First-principles data

At the r2SCAN level, cubic (B1) AlN with 18.8% Zn on the cation sublattice and 6.25% compensating vacancies on the N sublattice (fully relaxed, single Al39Zn9N45 SQS) (remark: not checked against measurements) shows an a of 4.105 Å. According to r2SCAN+rVV10, perovskite SrZrO3 with 6 Ba for Sr in 8 formula units (one quasi-random cell, stress-free, space group P21/m, pseudocubic axes a ≤ b ≤ c) (remark: not checked against measurements; its symmetry isn't settled) has a lattice constant a of 4.162 Å, a cell length b of 4.162 Å, a c of 4.193 Å, a volume per formula unit of 72.64 Å^3, a mean octahedron–anion–octahedron bond angle of 169.0 ° and a maximum absolute deviation of the lattice angles α, β, γ from 90° of 0.1 °.